Calculated properties

Formula, Space group, Method, Result
(010) orthorhombic BaLi₂Mg₁₀ surface, No. 69, DFT-r2SCAN, surface formation energy 0.71 J/m^2
MgHfN2, I41/amd, Boltzmann equation in r2SCAN+rVV10, "off-diagonal fraction κOD/κL at 300 K (BTE, r2SCAN) 2.00 %; mean relative phonon linewidth at 300 K (BTE, r2SCAN) 1.50 %; mean phonon thermal conductivity κph at 300 K calculated using r2SCAN with van der Waals corrections 17.1 W/m-K"
In2Se3, P-3m1, HSE06+D3, magnetic moment per atom 0.00 Bohr magnetons per atom
(21-31) hexagonal Co₃Ni₂Y surface, No. 191, DFT-r2SCAN, surface formation energy 2.09 J/m^2